| compound | system | theory | nearest surface Rh distance from adsorbate H [Å] |
|---|---|---|---|
| H adatom on Rh(111) already carrying 5.7 CO species/nm² | supercell area of 1.57 nm² | rev-vdW-DF2 | 1.86 |